Calculated properties

At the sX-LDA level, ScPb2TaO6 (P4/mbm) shows a theoretical band gap of 2.35 eV.
At the DD-PBE0 level, Na2CaHfTe4 (P2/m) (-1% biaxial strain in the (010) plane) shows a theoretical band gap of 1.00 eV.
At the r²SCAN level, Cs2ScCl5 (P4/mmm) shows a formation energy of -2.42 eV per atom.
At the HSE level, NaCd2InSe4 (I-42m) shows a theoretical band gap of 1.89 eV.
According to HSE, In2BiSe (P4/mmm) has a theoretical band gap of 0.00 eV.
According to rVV10, Mo2Pt2Se5Te3 (P3m1) has an elastic constant C44 of 18.51 GPa and a Poisson's ratio (Hill average) of 0.278.
According to DSH, SiI3At (Pmn2_1) (at 4 GPa) has a theoretical smallest direct gap of 2.701 eV.
At the GGA-PBEsol level, Zr5Au3 (P4/mmm) shows a bulk modulus of 135 GPa.
According to GFN1-xTB (tight binding), NbW3S3Se5 (P3m1) (at 2 GPa) has a volume of 17.2 Å³ per atom.
At the optB88-vdW level, Ba2Cu2AsSbF2 (P4mm) shows a density of states within about 0.2 eV of the Fermi level of 0.352 states/eV per atom.
At the r2SCAN-L level, B5PAs4 (R3m) shows a hole mass (harmonic mean over directions) of 0.245 m_e.
At the LDA level, CuPbOS (P4/nmm) (remark: doubtful: the average over energy may be far from the value at the Fermi level itself, and can even change the other way) shows a density of states within about 0.2 eV of the Fermi level of 0.457 states/eV per atom.